r²SCAN+rVV10 predicts that bilayer CrO2F2 has a work of separation of 0.255 J/m², a shear stiffness of 39.9 GPa/nm and a gap between the layers' outermost nuclei of 1.207 Å.
r²SCAN+rVV10 predicts that the hexagonal NbN(10-10)/cubic ZrN(100) interface has a work of separation of 2.25 J/m², a shortest distance across of 2.24 Å and a contact potential of 3.48 eV.
r2SCAN meta-GGA gives Al_Ge substitutional impurity at the NiGe(010)∥Ge(001) interface (0.78×10¹⁴ cm⁻²) (remark: an idealized interface; this method failed its lab check) a segregation energy (from the interior of Ge) of -0.89 eV and a segregation energy (from the interior of NiGe) of -0.17 eV.
r²SCAN+rVV10 with HSE06 band edges gives tetragonal Sn(110) on trigonal Te(10-10) (remark: this method failed a lab check: a barrier's change between two metals on one substrate) an electron barrier of 0.31 eV and a hole barrier of 0.10 eV.
r²SCAN+rVV10 with HSE06 band edges predicts that cubic CdS(111)A with a hexagonal CaAgP(10-10) overlayer has a valence offset (film less substrate) of 1.96 eV and a conduction offset (film less substrate) of 0.00 eV.
r²SCAN+rVV10 with HSE06 band edges predicts that cubic LaTe(100) on cubic Rb3AuO(110) (remark: this method failed a lab check: a barrier's change between two metals on one substrate) has an electron barrier of -0.11 eV and a hole barrier of 1.08 eV.
r²SCAN+rVV10 predicts that the tetragonal TaO2(100)/tetragonal HfO2(100) interface (remark: this method failed a lab check: work of separation) has a work of separation of 1.52 J/m².
r²SCAN+rVV10 gives the hexagonal NbN(10-10)/cubic ErNiSb(110) interface a shortest distance across of 1.93 Å and an interface dipole of 1.93 eV.
r²SCAN+rVV10 with HSE06 band edges predicts that hexagonal ZnO(11-20) with an orthorhombic CaTiO3(010) overlayer has a valence offset (film less substrate) of -0.39 eV and a conduction offset (film less substrate) of 1.02 eV.
r2SCAN meta-GGA gives a film of Mo3Ga on a-HfO2 (remark: a learned potential made the glass) a work function of the parted electrode of 4.135 eV and a unrelaxed work of separation of 1.693 J/m².
r²SCAN+rVV10 predicts that Pm-3m LaMg(111) on R-3 ZnSnF6(01-12) has a shortest distance across of 1.95 Å and an interface dipole of -2.22 eV.
r²SCAN+rVV10 predicts that the cubic TiN(100)/tetragonal PbTiO3(210) interface has a shortest distance across of 2.00 Å and an interface dipole of -0.62 eV.